DFT results

CCSD(T)//ωB97X-D3(BJ) run on F-atom loss on electron ionization of gaseous BF(NH3) (products: B(NH3)⁺ + F + 2 e⁻) (remark: not checked against measurements) finished: thermochemical threshold energy at 0 K = 13.10 eV
B2GP-PLYP-D3(BJ)//ωB97X-D3(BJ) run on gas-phase negative ion formation via e⁻ + ZrCl4(AsH3) → ZrCl3(AsH3)⁻ + Cl (remark: not checked against measurements) finished: thermochemical threshold energy at 0 K = 3.55 eV
CCSD(T)//ωB97X-D3(BJ) run on gas-phase dissociative ionization e⁻ + SiMe3(NHMe) → SiMe3⁺ + NHMe + 2 e⁻ (remark: not checked against measurements) finished: thermochemical threshold energy at 0 K = 10.64 eV
r²SCAN-D4//ωB97X-D3(BJ) run on the gas-phase dissociative ionization e⁻ + Se(SiH3)Cl → Se(SiH3)⁺ + Cl + 2 e⁻ (remark: not checked against measurements) finished: thermochemical threshold energy at 0 K = 11.66 eV